DFT results

MnCoGe (space group P3m1), at 300 K / r²SCAN / 100 × F_cubic/F_harmonic at classical thermal displacements: 19 / percentage contribution of four-phonon processes to the scattering of heat-carrying phonons: 8 / off-diagonal contribution to lattice thermal conductivity in percent: 8